{"formula": "SiHCl3 on Mo(110) precovered with 0.5 ML O in threefold hollow sites, (2×1) cell", "case": "0.89 intact molecules per nm²", "xc": "r²SCAN+rVV10", "remark": "not checked against measurements; at best metastable, as a reacted form is lower in r2SCAN+rVV10", "adsorption energy (negative if bound) [eV]": -0.56}
{"formula": "W(NtBu)2(NMe2)2 adsorbed on hydroxylated bixbyite Y2O3(111), with 3.1 bridging OH per nm²", "case": "0.52 intact molecules per nm²", "xc": "r²SCAN+rVV10", "remark": "not checked against measurements; a bond of the surface opens", "adsorption energy (negative if bound) [eV]": -2.13}
{"formula": "Zr(NMe2)4 adsorbed on bare Ru(0001)", "case": "0.99 intact molecules per nm²", "xc": "r²SCAN+rVV10", "remark": "this method missed its lab check", "adsorption energy (negative if bound) [eV]": -4.10}
{"formula": "atomic F adsorbate on dimer-reconstructed Si(100)-(2×1) carrying one H per dimer atom", "case": "coverage of 0.85 × 10¹⁴ cm⁻²", "xc": "HSE06-D3//r²SCAN+rVV10", "remark": "not checked against measurements; a bond of the surface opens", "adsorption energy (negative if bound) [eV]": -3.57, "energy of adsorption from half an isolated F2 molecule [eV]": -2.80}
{"formula": "SiBr2 adsorbed on Si-terminated NbSi2(10-12)", "xc": "optB88-vdW//rev-vdW-DF2", "remark": "the same calculation in rev-vdW-DF2 missed its lab check", "adsorption energy E_ads (negative = bound) [eV]": -2.02, "E_form (ref. HBr(g), SiH4(g), H2(g)) [eV]": -2.29}
{"formula": "SnF4 adsorbate on a hydroxylated α-Al2O3(0001) surface with a bridging OH coverage of 15.3 per nm²", "case": "0.73 intact molecules per nm²", "xc": "r²SCAN+rVV10", "remark": "not checked against measurements; at best metastable, as a reacted form is lower in r2SCAN+rVV10; a bond of the surface opens", "adsorption energy (negative if bound) [eV]": -2.31}
{"formula": "AlMe3 adsorbed on Cu(100), with half a layer of Cl in fourfold hollows (c(2×2))", "case": "coverage 0.99 per nm², intact", "xc": "vdW-DF2", "remark": "not checked against measurements; may include a relaxation of the slab itself; counts from the monomer, though the vapour can be largely dimers", "adsorption energy (negative if bound) [eV]": -0.46}
{"formula": "H2 adsorbed on fluorinated monoclinic ZrO2(-111), with 18.0 F per nm²", "case": "coverage 0.75 per nm², intact", "xc": "HSE06-D3//r²SCAN+rVV10", "remark": "not checked against measurements; the surface is metastable, as it has a lower form", "adsorption energy (negative if bound) [eV]": -0.11}